Calculated properties

According to r2SCAN+SOC, Ba2Ir2BGe2(010) [No. 12] (slab thickness = 8.6 Å) (remark: doubtful: it includes the strain energy of another functional's geometry) has a surface formation energy of 1.13 J m-2.